compound, space group, system, method, surface energy per unit area [J/m2]
Ni₂Hf₂P₃, #12, "(203̄)-oriented surface, spin polarisation off", r²SCAN, 1.26